First-principles data

When NaSrCoH₆ (space group F-43m) is calculated with HSE06 hybrid DFT, the calculated direct gap Eg^dir is 4.47 eV.

When Ba₂BiInS₅ (space group Cmc2₁) is calculated with r2SCAN+rVV10, the E_form is -1.52 eV per atom.

When CsUVO6 (space group P21/c) is calculated with r2SCAN+rVV10 (remark: without LO-TO splitting), the ω_max(Γ) is 1011 cm-1.

When NbReO₆ (space group R3) is calculated with r2SCAN+rVV10, the volume per atom is 13.0 A^3/atom.

We ran r2SCAN meta-GGA on NaMoNF₄ (space group Cc) and found that its mass per unit volume is 3.23 g/cc and its cohesive energy per atom is 4.50 eV per atom.

We ran HSE06 hybrid DFT on defect chalcopyrite HgAl₂Te₄ and found that its magnetic moment is 0.00 Bohr magnetons per atom.

When TlGe2IBr4 (space group I4/mcm) is calculated with r2SCAN meta-GGA, the smallest principal value of the conduction-band effective mass tensor is 0.18 mₑ, the heaviest principal electron mass is 29.53 mₑ, the electron density-of-states effective mass is 0.72 mₑ, the splitting between the lowest and next conduction bands at the conduction band minimum is 0.85 eV, the minimum interband spacing to the next-higher band over near-edge electron states is 0.81 eV and the minimum eigenvalue of the hole effective-mass tensor is 1.98 mₑ.

Measurements on Na2S2 (P63/mmc) find a density of 2.05 g/cm³ (β, Li2O2 type). When β-Na2S2 (space group P63/mmc) is calculated with r2SCAN meta-GGA, the mass per unit volume is 2.08 g/cc, the energy above the lowest-energy combination of other phases is -16 meV per atom and the cohesive energy per atom is 3.02 eV per atom.